Simulation summary

Formula; Space group; System; Functional; Remark; Result
Co₂Ru₂YLaB₄; C222; +0.75% [100] uniaxial strain; LDA; -; density of states within about 0.2 eV of the Fermi level 0.269 states/eV per atom
W3Si4; I4/mmm; +2.25% shear strain between [110] and [001]; rSCAN; -; density of states within about 0.2 eV of the Fermi level 0.177 states/eV per atom
Zn₂CuMg; I4̄m2; -; LDA; -; "density of states within about 0.2 eV of the Fermi level 0.236 states/eV per atom; mean Fermi velocity 11.44 10⁵ m/s"
RuCuAg₂; I4̄m2; -; HSE06; -; "density of states within about 0.2 eV of the Fermi level 0.352 states/eV per atom; spin polarisation near the Fermi level -44.83 %; largest spin moment on one atom 2.081 μB"
BiAu₂In; Pm; under 8 GPa; PBEsol; -; "density of states within about 0.2 eV of the Fermi level 0.370 states/eV per atom; mean Fermi velocity 9.771 10⁵ m/s"
SnIn₃; Pm3̄m; -; N12-SX; doubtful; density of states within about 0.2 eV of the Fermi level 0.350 states/eV per atom
Mg3ZrRh4; P4/mmm; -; HSE06; -; density of states within about 0.2 eV of the Fermi level 0.289 states/eV per atom
Al₂NbTi₃; P3̄m1; -; r2SCAN; -; density of states within about 0.2 eV of the Fermi level 0.957 states/eV per atom